DFT results

SnCa5S6 [C2/m], holes
functional: HSE06 + SOC
thermopower at 300 K for a doping level of 1e+18 cm⁻³: 677 μV K⁻¹
thermopower at 300 K for a doping level of 1e+19 cm⁻³: 479 μV K⁻¹
thermopower at 300 K for a doping level of 1e+20 cm⁻³: 283 μV K⁻¹
thermopower at 300 K for a doping level of 1e+21 cm⁻³: 103 μV K⁻¹

AsS2 [P21], holes
functional: r2SCAN + SOC
thermopower at 300 K for a doping level of 1e+18 cm⁻³: 518 μV K⁻¹
thermopower at 300 K for a doping level of 1e+19 cm⁻³: 322 μV K⁻¹
thermopower at 300 K for a doping level of 1e+20 cm⁻³: 145 μV K⁻¹
thermopower at 300 K for a doping level of 1e+21 cm⁻³: 50 μV K⁻¹

Li2IrIn [F-43m], electrons
functional: HSE06 + SOC
thermopower at 300 K for a doping level of 1e+18 cm⁻³: -4 μV K⁻¹
thermopower at 300 K for a doping level of 1e+19 cm⁻³: -4 μV K⁻¹
thermopower at 300 K for a doping level of 1e+20 cm⁻³: -4 μV K⁻¹
thermopower at 300 K for a doping level of 1e+21 cm⁻³: -3 μV K⁻¹

SnHfCa2O6 [P21/c], electrons
functional: HSE06 + SOC
thermopower at 300 K for a doping level of 1e+18 cm⁻³: -421 μV K⁻¹
thermopower at 300 K for a doping level of 1e+19 cm⁻³: -240 μV K⁻¹
thermopower at 300 K for a doping level of 1e+20 cm⁻³: -115 μV K⁻¹
thermopower at 300 K for a doping level of 1e+21 cm⁻³: -46 μV K⁻¹

tetragonal LaOCl [P4/nmm], holes
functional: r2SCAN + SOC
thermopower at 300 K for a doping level of 1e+18 cm⁻³: 724 μV K⁻¹
thermopower at 300 K for a doping level of 1e+19 cm⁻³: 526 μV K⁻¹
thermopower at 300 K for a doping level of 1e+20 cm⁻³: 336 μV K⁻¹
thermopower at 300 K for a doping level of 1e+21 cm⁻³: 166 μV K⁻¹

AlGaMgSe4 [I-4], electrons
functional: HSE06 + SOC
thermopower at 300 K for a doping level of 1e+18 cm⁻³: -308 μV K⁻¹
thermopower at 300 K for a doping level of 1e+19 cm⁻³: -132 μV K⁻¹
thermopower at 300 K for a doping level of 1e+20 cm⁻³: -37 μV K⁻¹

CdHgS2 [Pna21], electrons
functional: HSE06 + SOC
thermopower at 300 K for a doping level of 1e+18 cm⁻³: -232 μV K⁻¹
thermopower at 300 K for a doping level of 1e+19 cm⁻³: -81 μV K⁻¹
thermopower at 300 K for a doping level of 1e+20 cm⁻³: -23 μV K⁻¹

KYO2 [R-3m], holes
functional: HSE06 + SOC
thermopower at 300 K for a doping level of 1e+18 cm⁻³: 704 μV K⁻¹
thermopower at 300 K for a doping level of 1e+19 cm⁻³: 507 μV K⁻¹
thermopower at 300 K for a doping level of 1e+20 cm⁻³: 325 μV K⁻¹
thermopower at 300 K for a doping level of 1e+21 cm⁻³: 180 μV K⁻¹

YAgMgTe3 [P21/m], holes
functional: HSE06 + SOC
thermopower at 300 K for a doping level of 1e+18 cm⁻³: 400 μV K⁻¹
thermopower at 300 K for a doping level of 1e+19 cm⁻³: 213 μV K⁻¹
thermopower at 300 K for a doping level of 1e+20 cm⁻³: 93 μV K⁻¹
thermopower at 300 K for a doping level of 1e+21 cm⁻³: 41 μV K⁻¹

hexagonal GaTe [P63/mmc], holes
functional: HSE06 + SOC
thermopower at 300 K for a doping level of 1e+18 cm⁻³: 350 μV K⁻¹
thermopower at 300 K for a doping level of 1e+19 cm⁻³: 170 μV K⁻¹
thermopower at 300 K for a doping level of 1e+20 cm⁻³: 54 μV K⁻¹

SrAlO(BO3) [Pccn], holes
functional: HSE06 + SOC
remark: The holes are so heavy that they may hop rather than move in bands, which the calculation assumes
thermopower at 300 K for a doping level of 1e+18 cm⁻³: 749 μV K⁻¹
thermopower at 300 K for a doping level of 1e+19 cm⁻³: 551 μV K⁻¹
thermopower at 300 K for a doping level of 1e+20 cm⁻³: 353 μV K⁻¹
thermopower at 300 K for a doping level of 1e+21 cm⁻³: 161 μV K⁻¹

β-AlCaF5, holes
functional: HSE06 + SOC
remark: The holes are so heavy that they may hop rather than move in bands, which the calculation assumes
thermopower at 300 K for a doping level of 1e+18 cm⁻³: 800 μV K⁻¹
thermopower at 300 K for a doping level of 1e+19 cm⁻³: 601 μV K⁻¹
thermopower at 300 K for a doping level of 1e+20 cm⁻³: 404 μV K⁻¹
thermopower at 300 K for a doping level of 1e+21 cm⁻³: 211 μV K⁻¹

Mg7Sr6H26 [C2/m], holes
functional: HSE06 + SOC
thermopower at 300 K for a doping level of 1e+18 cm⁻³: 632 μV K⁻¹
thermopower at 300 K for a doping level of 1e+19 cm⁻³: 434 μV K⁻¹
thermopower at 300 K for a doping level of 1e+20 cm⁻³: 237 μV K⁻¹
thermopower at 300 K for a doping level of 1e+21 cm⁻³: 47 μV K⁻¹

PdCsCl3 [Ibam], electrons
functional: HSE06 + SOC
thermopower at 300 K for a doping level of 1e+18 cm⁻³: -659 μV K⁻¹
thermopower at 300 K for a doping level of 1e+19 cm⁻³: -461 μV K⁻¹
thermopower at 300 K for a doping level of 1e+20 cm⁻³: -273 μV K⁻¹
thermopower at 300 K for a doping level of 1e+21 cm⁻³: -115 μV K⁻¹

RbZn2BO3Cl2 [R32], electrons
functional: HSE06 + SOC
thermopower at 300 K for a doping level of 1e+18 cm⁻³: -401 μV K⁻¹
thermopower at 300 K for a doping level of 1e+19 cm⁻³: -210 μV K⁻¹
thermopower at 300 K for a doping level of 1e+20 cm⁻³: -67 μV K⁻¹

ErRbS2 [R-3m], holes
functional: r2SCAN + SOC
thermopower at 300 K for a doping level of 1e+18 cm⁻³: 502 μV K⁻¹
thermopower at 300 K for a doping level of 1e+19 cm⁻³: 310 μV K⁻¹
thermopower at 300 K for a doping level of 1e+20 cm⁻³: 154 μV K⁻¹
thermopower at 300 K for a doping level of 1e+21 cm⁻³: 47 μV K⁻¹

SiNF [Pmn21], holes
functional: r2SCAN + SOC
thermopower at 300 K for a doping level of 1e+18 cm⁻³: 602 μV K⁻¹
thermopower at 300 K for a doping level of 1e+19 cm⁻³: 405 μV K⁻¹
thermopower at 300 K for a doping level of 1e+20 cm⁻³: 215 μV K⁻¹
thermopower at 300 K for a doping level of 1e+21 cm⁻³: 76 μV K⁻¹

UO2F2 [R-3m], electrons
functional: r2SCAN + SOC
remark: The electrons are so heavy that they may hop rather than move in bands, which the calculation assumes
thermopower at 300 K for a doping level of 1e+18 cm⁻³: -835 μV K⁻¹
thermopower at 300 K for a doping level of 1e+19 cm⁻³: -637 μV K⁻¹
thermopower at 300 K for a doping level of 1e+20 cm⁻³: -438 μV K⁻¹
thermopower at 300 K for a doping level of 1e+21 cm⁻³: -238 μV K⁻¹

HgMgSeS [R3m], holes
functional: HSE06 + SOC
thermopower at 300 K for a doping level of 1e+18 cm⁻³: 443 μV K⁻¹
thermopower at 300 K for a doping level of 1e+19 cm⁻³: 254 μV K⁻¹
thermopower at 300 K for a doping level of 1e+20 cm⁻³: 109 μV K⁻¹
thermopower at 300 K for a doping level of 1e+21 cm⁻³: 43 μV K⁻¹

orthorhombic InLaO3, electrons
functional: HSE06 + SOC
thermopower at 300 K for a doping level of 1e+18 cm⁻³: -386 μV K⁻¹
thermopower at 300 K for a doping level of 1e+19 cm⁻³: -197 μV K⁻¹
thermopower at 300 K for a doping level of 1e+20 cm⁻³: -61 μV K⁻¹

KCdCO3F [P-6c2], electrons
functional: HSE06 + SOC
thermopower at 300 K for a doping level of 1e+18 cm⁻³: -417 μV K⁻¹
thermopower at 300 K for a doping level of 1e+19 cm⁻³: -225 μV K⁻¹
thermopower at 300 K for a doping level of 1e+20 cm⁻³: -75 μV K⁻¹

VSbO2F6 [P-1], holes
functional: r2SCAN + SOC
remark: The holes are so heavy that they may hop rather than move in bands, which the calculation assumes
thermopower at 300 K for a doping level of 1e+18 cm⁻³: 772 μV K⁻¹
thermopower at 300 K for a doping level of 1e+19 cm⁻³: 573 μV K⁻¹
thermopower at 300 K for a doping level of 1e+20 cm⁻³: 374 μV K⁻¹
thermopower at 300 K for a doping level of 1e+21 cm⁻³: 166 μV K⁻¹

Ag4Hg3Sn2Se9 [P1], holes
functional: HSE06 + SOC
thermopower at 300 K for a doping level of 1e+18 cm⁻³: 486 μV K⁻¹
thermopower at 300 K for a doping level of 1e+19 cm⁻³: 294 μV K⁻¹
thermopower at 300 K for a doping level of 1e+20 cm⁻³: 140 μV K⁻¹
thermopower at 300 K for a doping level of 1e+21 cm⁻³: 61 μV K⁻¹

SeS [C2], holes
functional: r2SCAN + SOC
thermopower at 300 K for a doping level of 1e+18 cm⁻³: 548 μV K⁻¹
thermopower at 300 K for a doping level of 1e+19 cm⁻³: 352 μV K⁻¹
thermopower at 300 K for a doping level of 1e+20 cm⁻³: 168 μV K⁻¹
thermopower at 300 K for a doping level of 1e+21 cm⁻³: 54 μV K⁻¹